DFT results

## amorphous InGaZnO4, O atom (bonded to 1 In, 1 Ga and 2 Zn; 2.74 Å from the defect) at interstitial H (charge -1; as H on metal; nearest metals Zn at 1.6 Å, Zn at 1.8 Å, In at 2.7 Å, In at 2.7 Å and Zn at 3.2 Å)
LAK on r2SCAN geometries results
remark: such values missed their lab check; a learned potential made the glass; usually not the lowest form at this charge; includes a lasting rearrangement of the glass
¹⁷O C_Q: 2.81 MHz